{"compound": "Hf1 P2 S6", "space_group": "Fdd2, orthorhombic", "method": "HSE06", "net magnetic moment μ [Bohr magnetons per atom]": 0.00}
{"compound": "Nb2 O8 Zn1 Zr1", "space_group": "P2, monoclinic", "method": "r²SCAN", "theoretical density [g/cm3]": 5.59, "signed distance to the hull of all other phases (positive above) [meV per atom]": 34, "cohesion energy [eV atom⁻¹]": 6.43}
{"compound": "BaTi4O9", "space_group": "Pmmn", "method": "r²SCAN", "theoretical density [g/cm3]": 4.50, "signed distance to the hull of all other phases (positive above) [meV per atom]": 9, "cohesion energy [eV atom⁻¹]": 6.68, "measured": "density 4.6 g/cm³ (pycnometric)"}
{"compound": "Bi1 Li1 Nd1", "space_group": "Pnma, orthorhombic", "method": "r2SCAN+rVV10", "modulus of elasticity in shear [GPa]": 30, "Young modulus [GPa]": 75}